Simulation summary

VRuSb (F-43m, cubic) (on the lattice of NbRuSb) was studied in GGA-PBE, where its modulus of rigidity (Hill average) equals 40.34 GPa, its aggregate Young's modulus Y (VRH) equals 108.4 GPa, its C11 equals 178.2 GPa, its C12 equals 84.41 GPa and its C44 equals 36.49 GPa.

Within PET-OMat-S (machine-learned potential), YSc3InN5 (R3m, rhombohedral) (+2.25% shear strain between [1-100] and [0001]) is found to have an E_strain of 1.897 meV per atom and a shear stress component of 2.188 GPa.